First-principles data

| Crystal | Space group | Method | Longitudinal wave velocity of the polycrystalline aggregate [km s⁻¹] | Transverse sound velocity v$_t$ of the polycrystalline aggregate [km s⁻¹] | θ$_D$ from the mean sound velocity [K] | experiment |
|---|---|---|---|---|---|---|
| Ta$_3$Sb | Pm-3n | PET-OMAD-S (machine-learned potential) | 4.484 | 2.429 | 308.0 | - |
| Li$_2$ZnGe | F-43m | PBEsol | 5.021 | 3.128 | 425.8 | - |
| C15 ZrMo$_2$ | - | PET-OMAD-S (machine-learned potential) | 5.099 | 2.112 | 272.5 | longitudinal speed of sound 5733 m/s (C15 Laves, polycrystal, 0.7% porosity, sample contains 5% Mo, pulse-echo ultrasound), transverse speed of sound 2762 m/s (C15 Laves, polycrystal, 0.7% porosity, sample contains 5% Mo, pulse-echo ultrasound) |
| vacancy-ordered double perovskite cesium chloroplatinate | - | PET-MAD-S 1.6 (machine-learned potential) | 2.260 | 1.310 | 138.3 | - |